| Formula | Symmetry | Functional | Formation energy [eV per atom] | measured |
|---|---|---|---|---|
| Al3 Rh7 | No. 12 | DFT-r2SCAN | -0.62 | - |
| Al2 Se3 | No. 9 | DFT-r2SCAN | -1.01 | formation enthalpy = -566.9 kJ/mol (monoclinic, 298.15 K) |
| Ba2 Pt3 | No. 64 | DFT-r2SCAN | -0.90 | - |
| Al3 Mg2 S8 Ti1 | No. 166 | DFT-r2SCAN | -1.42 | - |